initially clean Ge(100)-p(2×2) with buckled dimers after adsorption of 6.3 F atoms per nm² (1.28 nm² surface cell) was studied in r²SCAN+rVV10 (remark: from a provisional projection), where its mean ICOHP per F-Ge bond, added F with 1 Ge neighbors equals -7.13 eV and its ICOBI-derived mean bond order of F–Ge bonds formed by added F having 1 Ge in the first coordination shell equals 0.70.